Calculated properties

NbCl5 on an a-HfO2 surface with an OH density of 6.7 nm⁻² (non-dissociative adsorption, θ = 0.84 nm⁻²) was studied in r²SCAN+rVV10 (remark: one small patch, and a learned potential made the glass; a bond of the surface opens), where its shortest bond from adsorbate Cl to surface Hf equals 2.63 Å, its shortest bond from adsorbate Nb to surface O equals 1.87 Å, its shortest hydrogen bond (O-H···Cl, from the surface's H to the acceptor) equals 2.17 Å and its largest change in Nb-Cl bond length on adsorption equals 0.373 Å.